Calculated properties

Crystal, Symmetry, Functional, V/N [Å3/atom]
tetragonal Ba2Sr2Ag, "P4/mmm, #123", LDA, 47.6